First-principles data

According to r²SCAN+rVV10, TiCl₄ on a 2×2 GaAs(100) surface terminated in As dimers, one H per dimer (intact molecule, surface coverage 0.78 nm^-2) has a shortest bond from adsorbate Ti to surface As of 2.65 Å and a largest change in Ti-Cl bond length on adsorption of 0.150 Å.